polar orthorhombic ZrO<sub>2</sub>, substitutional scandium on the zirconium site (Sc<sub>Zr</sub>) / hybrid DFT (HSE06) (remark: not checked against measurements) / highest stable charge q 1 e / lowest charge state that is stable -1 e
splitting of adsorbed cyclo[CH(SiCl)CHCHCHCH] into adsorbed Cp and adsorbed SiCl on the Co/Si-terminated (100) facet of CoSi / harmonic transition-state theory on RPBE//rev-vdW-DF2 / log10 k<sub>f</sub>(200 °C) in s⁻¹ 6.5 / log10 k<sub>f</sub>(300 °C) in s⁻¹ 7.7 / log10 k<sub>f</sub>(400 °C) in s⁻¹ 8.5 / log10 of the reverse rate coefficient in s⁻¹ per surface site at 300 °C, for unit coverages of the reacting species 8.6
wurtzite CoO(0001) with 5.7 bridging OH per nm² (a model of cobalt's native oxide), bis(ethylcyclopentadienyl)ruthenium adsorbed on a full inhibitor layer of acetic acid (bound by AcOH + OH* → C2H3O2* + H2O; 5.7 per nm²), 1.40 nm² cell / r2SCAN+rVV10 / shortest Ru–H distance between the molecule and an inhibitor (Ru in the molecule, H in the inhibitor) 3.05 Å / height of the precursor Ru atom above the topmost heavy atom of the undisturbed layer 3.0 Å / net Bader charge of the adsorbed molecule 0.02 e
uncovered W(110) vs. NH<sub>2</sub>/NH-terminated amorphous Si<sub>3</sub>N<sub>4</sub> (4.3 and 4.3 per nm² respectively), initial uptake of triethylaluminium after the inhibitor (dimethylamino)trimethylsilane (100 Pa; a layer with a one-molecule gap in each cell wherever it stays), precursor at 10 Pa / transition-state theory on optB88-vdW//r2SCAN+rVV10 (no better than guessing on published processes) (remark: r2SCAN+rVV10 missed its lab check on sticking probabilities; first steps on ideal surfaces, not a film's selectivity; one patch of a glass that a learned potential made; the slab has a lower form; this approach missed its lab check on selectivity; uptake on W(110) may be too high) / log10 uptake rate on W(110) minus log10 uptake rate on Si<sub>3</sub>N<sub>4</sub> at 150 °C 0.0 / log10 uptake rate on W(110) minus log10 uptake rate on Si<sub>3</sub>N<sub>4</sub> at 250 °C 0.1
cubic Cu (space group Fm-3m, No. 225), freestanding 0.76 nm (110) film, 6 atomic layers, 300 K, current along [001] / PBEsol on rescaled r2SCAN geometries (remark: not checked against measurements) / ballistic conductance per unit width at E − E<sub>F</sub> = -0.2 eV 9.76 G₀/nm / ballistic conductance per unit width at E − E<sub>F</sub> = -0.1 eV 9.97 G₀/nm / ballistic conductance per unit width at E − E<sub>F</sub> = +0.1 eV 10.3 G₀/nm / ballistic conductance per unit width at E − E<sub>F</sub> = +0.2 eV 10.0 G₀/nm
a-InGaZnO<sub>4</sub> cooled at a rate of 3 × 10¹² K/s, In atom (neighbours O at 2.10, 2.11, 2.19, 2.26, 2.32 and 2.51 Å; nearest metal Ga at 3.22 Å; 4.41 Å from the defect) at interstitial H (charge 0; as H on metal; nearest metals Zn at 1.7 Å, Zn at 1.8 Å, Ga at 2.9 Å, Zn at 3.4 Å and Zn at 3.5 Å) / DFT (r2SCAN) (remark: a learned potential made the glass; this method's Ga and In couplings were 30 to 70% too small in two measured radicals; the isotropic part lacks core polarization; this form is never the stable one in HSE06) / A<sub>iso</sub>(¹¹⁵In) -75.7 MHz / ¹¹⁵In HFCC (smallest-magnitude principal component) -71.4 MHz / intermediate-magnitude principal value of the ¹¹⁵In hyperfine tensor -77.2 MHz / ¹¹⁵In A-tensor principal value (largest by absolute value) -78.5 MHz
cubic CaAu<sub>5</sub> (space group F-43m, No. 216), r2SCAN structure / HSE06 + Boltzmann transport with a constant relaxation time (remark: the same calculation in r2SCAN missed its lab check on Hall coefficients for a constant mean free path) / ordinary Hall effect (OHE) coefficient at 295 K (weak field, negative for electrons) -5.22 ×10⁻¹⁰ m³/C
wurtzite-structure AlN containing 8.33 at.% strontium and 8.33 at.% germanium relative to total cations, stress-free, one quasi-random Al40Sr4Ge4N48 cell / r2SCAN+rVV10 / longitudinal bulk acoustic wave velocity along the c axis, open circuit 9.68 km s⁻¹
vapor-phase YBr<sub>2</sub>(NH<sub>2</sub>) splitting into neutral YBr<sub>2</sub> and NH<sub>2</sub> fragments / CCSD(T)//ωB97X-D3(BJ) (remark: not checked against measurements) / bond cleavage energy at 0 K 4.38 eV
Zr on Hf's site in free-standing monolayer 1T-HfS2 / r2SCAN+rVV10 / most stable charge state for E<sub>F</sub> at midgap 0.00 e
charge-compensated Ba-doped tetragonal Hf<sub>0.75</sub>Zr<sub>0.25</sub>O<sub>2</sub> (P42/nmc) with Ba on 3.12% of cation sites and vacancies on 1.56% of O sites, stress-free, one quasi-random Hf23Zr8BaO63 cell / DFT (PBEsol) (remark: not checked against measurements; the tetragonal cell is distorted, and is tetragonal only on average) / minimum pseudocubic lattice parameter 5.089 Å / intermediate pseudocubic lattice constant 5.107 Å / longest pseudocubic lattice constant 5.128 Å
gas-phase reaction Ta(NtBu)(OiPr)3 → Ta(NtBu)H(OiPr)2 + Me2CO / PBE0-D3(BJ) (remark: not checked against measurements) / ΔH_298K for the reaction 200.8 kJ mol⁻¹ / ΔS<sub>rxn</sub> at 298 K and 1 bar 208 J/(mol K)
the gas-phase dissociative electron attachment e⁻ + Ni(CO)3(NCMe) → Ni(CO)3⁻ + MeCN, NCMe: acetonitrile / r2SCAN-D4//ωB97X-D3(BJ) (remark: not checked against measurements; the double hybrid and the other functionals disagree) / thermodynamic energy threshold E<sub>thr</sub> at 0 K -0.65 eV
ethylenediamine-promoted Si–O bond hydrolysis of the SiO<sub>2</sub> cluster model Si(OSiH<sub>3</sub>)F<sub>2</sub>-OSiH<sub>3</sub> in water, 3 further explicit waters, etchant at 1 mol/L, associative path / LC-ωPBE-D3(BJ)/SMD//B3LYP-D4 (remark: this method missed its lab check) / G<sub>rel</sub> of the 4th TS (Si–O bond-breaking step, 25 °C, separated reactants as reference) 16.1 kJ mol⁻¹ / Gibbs free energy of the product complex relative to the separated reactants at 25 °C -17.6 kJ mol⁻¹
gaseous (3-aminopropyl)triethoxysilane (APTES), C atom (bonded to 2 H, N and C), isolated molecule / HSE06 ΔSCF on r2SCAN+rVV10 geometries / binding energy E<sub>b</sub> of the carbon 1s level with respect to the vacuum level on a scale anchored to one measured peak 290.97 eV / ΔE<sub>B</sub>(C 1s) relative to C bound to 4 H in CH<sub>4</sub>(g) 0.13 eV
the gas-phase reaction OCHNCO → NCHO + CO / r2SCAN-D4//PBE0-D3(BJ) (remark: not checked against measurements) / ΔH_298K of reaction 378.9 kJ mol⁻¹